Crystal; Space group; Theory; Result
Mn3Fe(PO4)4; Pm, monoclinic; r2SCAN+U; "C11 116 GPa; C12 0.9 GPa; C13 33.5 GPa; C22 173 GPa; C23 -10.8 GPa; C33 144 GPa"
Mn2Ni3Pd3; Pmmm, orthorhombic; r2SCAN meta-GGA; "C11 227 GPa; C12 133 GPa; C13 142 GPa; C22 238 GPa; C23 145 GPa; C33 232 GPa"
niobium diphosphide; C2/m, monoclinic; r2SCAN meta-GGA; "C44 136 GPa; C55 108 GPa; C66 97.4 GPa; C15 -1.8 GPa; C25 12.6 GPa; C35 1.3 GPa"
Ba2Ni2Ge2N; C2/m, monoclinic; r2SCAN meta-GGA; "C44 21.4 GPa; C55 25.9 GPa; C66 23.3 GPa; C15 -1.0 GPa; C25 7.1 GPa; C35 -1.7 GPa"
C7H14ClN10O6Sm; P-1, triclinic; r2SCAN+rVV10; "C45 -4.4 GPa; C46 -4.9 GPa; C56 -1.9 GPa"
Tb6Br7; C2/m, monoclinic; r2SCAN+rVV10; "C44 18.9 GPa; C55 19.8 GPa; C66 22.9 GPa; C15 -4.4 GPa; C25 -3.6 GPa; C35 -3.8 GPa"
Na6Sn2S7; C2/c, monoclinic; r2SCAN meta-GGA; "C44 13.5 GPa; C55 15.2 GPa; C66 7.1 GPa; C15 -3.6 GPa; C25 -2.3 GPa; C35 1.1 GPa"
HfWZn4; F-43m, cubic; r2SCAN meta-GGA; "C11 291 GPa; C12 95.4 GPa; C44 101 GPa"
AgGa3As2Se2; P-4m2, tetragonal; r2SCAN meta-GGA; "C11 115 GPa; C12 25.3 GPa; C13 49.0 GPa; C33 96.2 GPa; C44 29.7 GPa; C66 20.0 GPa"
TiMnAs; Pnma, orthorhombic; r2SCAN meta-GGA; "C11 212 GPa; C12 84.0 GPa; C13 47.7 GPa; C22 188 GPa; C23 66.1 GPa; C33 230 GPa"
LaNiIrSnP; P4/nmm, tetragonal; r2SCAN meta-GGA; "C11 236 GPa; C12 108 GPa; C13 92.5 GPa; C33 244 GPa; C44 93.3 GPa; C66 108 GPa"
Ni2Au3Zn4; C2/m; r2SCAN meta-GGA; "C11 192 GPa; C12 145 GPa; C13 120 GPa; C22 180 GPa; C23 131 GPa; C33 174 GPa"
silver titanyl phosphate; C2/c, monoclinic; r2SCAN meta-GGA; "C11 145 GPa; C12 97.4 GPa; C13 62.9 GPa; C22 275 GPa; C23 102 GPa; C33 224 GPa"
niobium trisulphide-I; -; r2SCAN+rVV10; "C11 141 GPa; C12 20.3 GPa; C13 9.4 GPa; C22 187 GPa; C23 24.3 GPa; C33 51.4 GPa"
Gd(NO3)(OH)2; P2_1, monoclinic; r2SCAN+rVV10; "C11 91.3 GPa; C12 48.6 GPa; C13 22.2 GPa; C22 129 GPa; C23 43.0 GPa; C33 110 GPa"
SrVHTeO6; P2_1/c, monoclinic; r2SCAN meta-GGA; C46 -2.4 GPa
La2Mn2Ge2N; C2/m, monoclinic; r2SCAN meta-GGA; C46 8.5 GPa
Mg8Rh2Ga; C2/m, monoclinic; r2SCAN meta-GGA; "C11 108 GPa; C12 32.1 GPa; C13 33.0 GPa; C22 118 GPa; C23 41.9 GPa; C33 113 GPa"
BiGaO3; P2_1/c, monoclinic; r2SCAN meta-GGA; "C11 169 GPa; C12 49.1 GPa; C13 40.6 GPa; C22 163 GPa; C23 18.0 GPa; C33 52.8 GPa"
SrSeO3; Pnma; r2SCAN meta-GGA; "C11 93.4 GPa; C12 20.4 GPa; C13 29.8 GPa; C22 112 GPa; C23 43.8 GPa; C33 119 GPa"
thallium tantalum selenide; I-43m, cubic; r2SCAN+rVV10; "C11 51.4 GPa; C12 13.1 GPa; C44 3.7 GPa"
HfZr3Pt2; P4mm, tetragonal; r2SCAN meta-GGA; "C11 249 GPa; C12 110 GPa; C13 119 GPa; C33 171 GPa; C44 74.3 GPa; C66 58.8 GPa"
Er3Pd20P6; Fm-3m, cubic; r2SCAN meta-GGA; "C11 238 GPa; C12 134 GPa; C44 33.2 GPa"
Ho3Ir3Ga8; Immm, orthorhombic; r2SCAN meta-GGA; "C11 201 GPa; C12 74.1 GPa; C13 75.0 GPa; C22 167 GPa; C23 79.4 GPa; C33 192 GPa"